Compound, Space group, Case, Theory, Result, measured
Ge3Si2, R3m, -, r2SCAN, computed band gap 0.69 eV, "Si0.4Ge0.6 (alloy, amorphous): optical gap 1.41 eV (film, hydrogenated alloy)"
ZrSnS2Se2, P3m1, -2% uniaxial strain along [1-100], HSE06@PBE, computed smallest direct gap 1.947 eV, -